amorphous In-Zn oxide (In:Zn = 1:5), O atom (bonded to 1 In and 3 Zn; 2.96 Å from the defect) at an O vacancy holding one H (charge +1; as H on metal; the missing O was bonded to 4 Zn; nearest metals Zn at 1.9 Å, Zn at 2.0 Å, Zn at 2.0 Å, Zn at 2.6 Å and In at 3.0 Å)
functional: HSE06 on r²SCAN geometries
remark: such values missed their lab check; a learned potential made the glass
nuclear quadrupole coupling constant C_Q of ¹⁷O: 2.53 MHz